compound	symmetry	system	theory	remark	result
MnFe(110) slab	No. 123	film 3.4 angstroms in thickness	LDA	doubtful	electronic density of states near the Fermi level (within about 0.2 eV) 2.011 states/eV per atom
Ni3Ga(111) slab	No. 221	film 8.3 angstroms in thickness	PBE	-	surface energy per unit area 1.58 J m⁻²
BaSr2Sn3O9	P-3m1	-	LDA	-	formation energy -2.61 eV atom⁻¹
GeSiN2O	No. 8	fluorine on the oxygen site (next to 2 Si), 1/6 substitution	PBEsol	-	lattice constant a 5.671 angstrom; length of lattice vector b 9.171 angstrom; length of lattice vector c 5.021 angstrom; average of the 2 shortest interatomic distances from the doping site 1.820 angstrom; ΔV/V (per-atom volumes) 1.860 %
Ba3ZrHf2O9	No. 123	bismuth on the hafnium site, 1/4 substitution	PBEsol+U	-	theoretical largest E_g near the Fermi energy 1.536 eV; theoretical HOMO-LUMO energy gap ΔE_HL 0.000 eV
L12 Ni3Fe(111) slab	No. 221	film 10.2 angstroms in thickness	WC	-	electronic density of states near the Fermi level (within about 0.2 eV) 0.857 states/eV per atom; spin polarisation of the electronic states near the Fermi level -62.42 %; maximum spin magnetic moment on a single atom 2.967 Bohr magnetons
tetragonal WO3	P4/ncc	(100) surface, 13.1 Å film	r2SCAN+rVV10	-	surface energy per unit area 1.12 J m⁻²
SnC(11-20) slab	No. 156	film 3.6 angstroms in thickness	PBE	-	theoretical E_g 0.33 eV